Calculated properties

## monoclinic hafnium dioxide, boron at an interstitial site (Bᵢ), C1-symmetric defect with net charge +3
r2SCAN results
remark: the structure may be metastable in r2SCAN
mean B–O distance (defect B to 2 O neighbours): 1.443 Å
total magnetic moment (spin contribution): 0 μ_B

## α-quartz silicon dioxide (P3₂21), boron on the silicon site paired with lithium at an interstitial site (B_Si–Liᵢ), net charge 0, near-C2 geometry, strictly C1
PBEsol at r²SCAN's lattice results
mean B–O distance (defect B to 2 O neighbours): 1.442 Å